## amorphous In-Ga-Zn oxide (In:Ga:Zn = 4:2:3), Ga atom (neighbours O at 1.82, 1.84 and 1.96 Å; H at 1.59 Å; nearest metal In at 3.20 Å; 1.59 Å from the defect) at an O vacancy holding two H (charge +2; as one H on metal and a hydroxyl; the missing O was bonded to 2 In and 2 Ga; nearest metals Ga at 1.8 Å, Ga at 2.2 Å, In at 2.4 Å, In at 2.5 Å and Zn at 3.5 Å)
r2SCAN results
remark: such values missed their lab check; a learned potential made the glass
quadrupole coupling C_Q of ⁷¹Ga: 26.0 MHz
field-gradient asymmetry η: 0.47

## the gas-phase dissociation CoOF → CoO + F
r²SCAN-D4//ωB97X-D3(BJ) results
remark: not checked against measurements
bond dissociation energy at 0 K: 5.20 eV

## bare Mo(110) surface, Se atom (bonded to 4 Mo of the surface) of reacted H2Se (split into Se (on Mo) and 2 × H (on Mo)), coverage 0.89 per nm²
RPBE ΔSCF on r²SCAN+rVV10 geometries results
remark: not checked against measurements; other products may be lower
core-level Se 3d5/2 binding-energy shift (relative to Se bonded to 2 H in gaseous H2Se, after adding the adsorbate-free surface's work function): -3.77 eV

## SiCl2 adsorbed on Si-terminated NbSi2(10-12)
rev-vdW-DF2 results
remark: this method missed its lab check on binding energies
harmonic free energy of adsorption at 10 Pa (200 °C): -0.77 eV
harmonic free energy of adsorption at 10 Pa (300 °C): -0.52 eV
harmonic free energy of adsorption at 10 Pa (400 °C): -0.27 eV

## the reaction H2* → 2 H* on Ru(10-15) precovered with 5.9 C2H5 per nm², 1.35 nm² cell
r²SCAN+rVV10//rev-vdW-DF2 results
remark: the same calculation in rev-vdW-DF2 missed its lab check on clean surfaces' barriers; the layer rearranges into a lower form than its reference; the barrier may be too high, as the path starts above the reactants' lowest state; counts from the reactant's rearranged layer; the top may be too high, as its layer is in a higher form than the reactant's; the search may have missed a lower arrangement of the layer
reverse activation barrier from the separately adsorbed products: 1.64 eV

## clean TiO2-terminated (001) surface of tetragonal SrTiO3, etch step CH3F(g) → CH3 (on 1 O) + F (on 1 Ti) (CH3F breaking its C-F bond), 1.21 nm² cell
HSE06-D3(BJ)//r²SCAN+rVV10 results
remark: not checked against measurements
adsorption energy before reaction (negative if bound): -0.64 eV
reaction energy (from the separated reactants to the product): -1.81 eV

## antiperovskite Y3InC, r2SCAN structure
HSE06 results
remark: its Fermi surface is small, so slight doping could change this greatly
ballistic conductance per area (across the (001) plane): 0.0315 ×10¹⁵ S/m²
ballistic conductance per area (across the (110) plane): 0.0285 ×10¹⁵ S/m²
ballistic conductance per area (across the (111) plane): 0.0291 ×10¹⁵ S/m²

## gas-phase reaction Ga(NMe2)3 → GaH(NMe2)2 + MeN=CH2
CCSD(T)//PBE0-D3(BJ) results
remark: not checked against measurements
activation enthalpy at 298 K (one step): 190.1 kJ/mol

## the aqueous reaction H2O + S(GeH3)(GeH2OH) → GeH2(OH)2 + SH(GeH3), undissociated molecules at 1 mol/L in pure water, no explicit solvent
DLPNO-CCSD(T)/CBS//B3LYP-D4 plus ωB97M-V/SMD solvation results
remark: checked against only a few measurements
Gibbs energy of reaction at 25 °C: 10.9 kJ/mol

## H_i in amorphous InGaZnO4 with a low mass density of 4.75 g/cm³, 168-atom sample no. 5
HISS + transition-state theory with r²SCAN prefactors results
remark: a learned potential made the glass; the activation energy is too high, to judge by measurements
log10 of the defect's diffusivity in cm²/s (charge +1, at 100 °C): -22.3
log10 of the defect's diffusivity in cm²/s (charge +1, at 200 °C): -17.8
log10 of the defect's diffusivity in cm²/s (charge +1, at 300 °C): -14.8
log10 of the defect's diffusivity in cm²/s (charge +1, at 400 °C): -12.8

## LiZrSe2 in P-3m1, trigonal, r2SCAN structure
r²SCAN + Boltzmann transport with a constant relaxation time results
remark: this method missed its lab check on Hall coefficients for a constant mean free path; the lattice has imaginary phonons at 295 K in one or more functionals; so anisotropic that a polycrystal's value can lie far from the mean
ordinary weak-field Hall coefficient at 295 K (negative if electron-like) (field along a): -0.249 ×10⁻¹⁰ m³/C
ordinary weak-field Hall coefficient at 295 K (negative if electron-like) (field along c): -2.72 ×10⁻¹⁰ m³/C
ordinary weak-field Hall coefficient at 295 K (negative if electron-like) (averaged over directions): -1.07 ×10⁻¹⁰ m³/C

## polar orthorhombic (Pca21) Hf0.5Zr0.5O2 with Sn on 12.5% of the cation sites, stress-free, one quasi-random Hf14Zr14Sn4O64 cell
PBEsol results
remark: not checked against measurements
lattice constant a: 5.257 Å
lattice constant b: 5.031 Å
lattice constant c: 5.064 Å

## B in the Σ = 5 (210) symmetric tilt boundary of fcc Cu, tilt axis [001], interstitial, 1.17 solute atoms per nm²
PBEsol + Landauer transport results
remark: the same calculation in r2SCAN missed its lab check on pure metals' clean boundaries; may not be converged
specific resistance added to the clean boundary's: 0.022 fΩ m²
specific resistance: 0.161 fΩ m²
mean electron reflection probability: 15.7 %
Landauer conductance per area: 0.9771 ×10¹⁵ S/m²

## a-SiO2/a-InGaZnO4 stack, In atom (bonded to 6 O at 2.11 to 2.26 Å; 2.5 Å from the defect's centre; 6.5 Å into the amorphous InGaZnO4 from the interface) at an O vacancy with added H (charge +3; 6.3 Å into the amorphous InGaZnO4 from the interface) in a stack
r²SCAN ΔSCF on HSE06 geometries results
remark: atoms' shifts narrowly missed their lab check; one small model of the interface; includes a wider rearrangement of the stack; atoms move off their sites; the passivant doesn't stay bonded at the defect
core-level In 3d binding-energy shift (relative to the same atom without the defect): 0.82 eV

## C2H4(ad) → CH2CH(ad) + H(ad) on Al/Sc-terminated Al3Sc(111) precovered with 13.8 × 10¹⁴ N atoms/cm², 1.16 nm² cell
harmonic transition-state theory on r²SCAN+rVV10//rev-vdW-DF2 results
remark: the same calculation in rev-vdW-DF2 missed its lab check on clean surfaces' barriers; the surface itself rearranges; the layer rearranges into a lower form than its reference; the layer has a lower arrangement that the search missed; the barrier may be too high, as the path starts above the reactants' lowest state; counts from the reactant's rearranged layer; the top may be too high, as its layer is in a higher form than the reactant's; the layer is metastable
log10 of the forward rate constant in s⁻¹ (200 °C): -8.0
log10 of the forward rate constant in s⁻¹ (300 °C): -4.3
log10 of the forward rate constant in s⁻¹ (400 °C): -1.7

## NO* adlayer on Si–Ti-terminated C54-TiSi2(131) (cell axes a < b < c), 1.11 nm² cell
rev-vdW-DF2 results
remark: not checked against measurements; the surface itself rearranges; at best metastable in rev-vdW-DF2
mean adsorption energy per adsorbate (negative if bound) (7.2 per nm²): -2.75 eV
mean adsorption energy per adsorbate (negative if bound) (8.1 per nm²): -2.62 eV

## polar orthorhombic (Pca21) ZrO2 with Ge on 6.25% of the cation sites, (001) film at +1% biaxial strain, one quasi-random Zr30Ge2O64 cell
r2SCAN results
remark: not checked against measurements
mean static permittivity (at fixed strain): 29.3
static permittivity normal to the film (at fixed strain): 33.0
mean optical permittivity: 4.96
static permittivity along the long axis a (at fixed strain): 20.9
static permittivity along b (at fixed strain): 33.8
static permittivity along the polar axis c (at fixed strain): 33.0

## 4H-SiC in P63mc, C on Si's site next to P on Si's site, 4H polytype, charge +1, on the Si site with 4 C at 1.88 to 1.89 Å, atom: Si with 4 C at 1.88 to 1.95 Å, 3.1 Å from the defect
r²SCAN ΔSCF results
remark: such values missed their lab check; the frozen core may make Si's shifts 10 to 20% too large
core-level Si 2p binding-energy shift (relative to the same site in the perfect crystal): 0.52 eV
core-level Si 2p binding-energy shift (relative to the mean over Si's sites in the perfect crystal): 0.51 eV
initial-state part of the Si 2p shift (relative to the same site in the perfect crystal): 0.54 eV
final-state (screening) part of the Si 2p shift (relative to the same site in the perfect crystal): -0.02 eV

## attack of two HF molecules in water that cleaves the Si–O bond of Si(OSiH3)3-OH (a molecular model of SiO2), 3 further explicit waters, etchant at 1 mol/L, its parts already together, associative path
ωB97M-V/SMD//B3LYP-D4 results
remark: this method missed its lab check
electronic energy of the product complex relative to the separated reactants: -56.0 kJ/mol

## Ca–Br pair (neutral atoms, isolated), lowest electronic state found, relative to the separate atoms
scalar-relativistic Hartree-Fock results
remark: not checked against measurements
interaction energy (0.25 Å apart): 7686.6 eV
interaction energy (0.3 Å apart): 5012.5 eV
interaction energy (0.35 Å apart): 3466.2 eV
interaction energy (0.4 Å apart): 2496.2 eV
interaction energy (0.45 Å apart): 1772.4 eV
interaction energy (0.5 Å apart): 1279.0 eV

## N–Zn pair (neutral atoms, isolated), lowest electronic state found, classical scattering by the repulsive part of the potential, by centre-of-mass energy
scalar-relativistic ωB97M-V results
remark: not checked against measurements
momentum-transfer cross section (at 100 eV): 2.14 Å²
momentum-transfer cross section (at 300 eV): 1.19 Å²
momentum-transfer cross section (at 1000 eV): 0.580 Å²
momentum-transfer cross section (at 3000 eV): 0.250 Å²

## amorphous Ga-Zn oxide (Ga:Zn = 1:1), Zn atom (bonded to 4 O at 1.96 to 2.10 Å), defect-free, quenched sample 2
r²SCAN with semicore states results
remark: such values missed their lab check; a learned potential made the glass
quadrupole coupling C_Q of ⁶⁷Zn: 15.9 MHz

## TaN in P-6m2, Co migration by the vacancy mechanism, on N's site, paired with a vacancy of N
r2SCAN results
remark: not checked against measurements; a lower path may be missing; activation energies built on it missed their lab check
migration barrier (within the (001) plane): 4.00 eV
top of the highest hop in which the guest moves (above the lowest guest-vacancy pair): 4.00 eV

## activated complex through which SiH4 oxidatively adds to Ru(CH2CHCHCH2)(CO)2 in the gas phase to yield RuH(CH2CHCHCH2)(SiH3)(CO)2, singlet path, step 2 of 2
ωB97X-D3(BJ) results
magnitude of the imaginary frequency: 102 cm-1
total Hirshfeld charge on the first reactant's atoms: 0.04 e